{"compound": "IrGe2", "space_group": "C2/m", "method": "r2SCAN meta-GGA", "formation energy [eV atom⁻¹]": -0.24}